Computed values

r²SCAN+rVV10 on rev-vdW-DF2 geometries run on clean NiAl(110) surface, ordered monolayer of the alcohol C12H26O (R-OH → RO* + ½ H2, R = dodecyl) (remark: not checked against measurements; a small difference, which magnifies errors) finished: ΔE per added molecule (3.46 → 4.33 molecules/nm², ΔE < 0 favorable) = -2.3 eV
r²SCAN+rVV10 on rev-vdW-DF2 geometries run on pristine (110) facet of Mo, ordered monolayer of the phosphonic acid C7H9O3P (R-PO(OH)2 → RPO3H* + ½ H2, R = benzyl) (remark: not checked against measurements; a small difference, which magnifies errors) finished: ΔE per added molecule (3.58 → 4.09 molecules/nm², ΔE < 0 favorable) = -4.2 eV, ΔE per added molecule (4.09 → 4.77 molecules/nm², ΔE < 0 favorable) = -2.0 eV